Sc2AsTe (space group P63/mmc)
functional: HSE06
electronic density of states near the Fermi level (within about 0.4 eV): 0.396 states/eV per atom

AlMoTa2N2 (space group P4/nmm)
functional: HSE06
electronic density of states near the Fermi level (within about 0.4 eV): 0.235 states/eV per atom

CrFeRh14 (space group P4/mmm), Ru substituting for Rh (site 2 of 5), 1 in 28
functional: r2SCAN
electronic density of states near the Fermi level (within about 0.4 eV): 1.131 states/eV per atom
spin polarization around the Fermi energy: 9.45 %
total spin moment per cell: 10.86 Bohr magnetons
max. atomic spin moment m_s: 3.426 Bohr magnetons

Cr3Si-type AlMo3, Sn_Mo defect, 1 in 24
functional: SG4
electronic density of states near the Fermi level (within about 0.4 eV): 0.518 states/eV per atom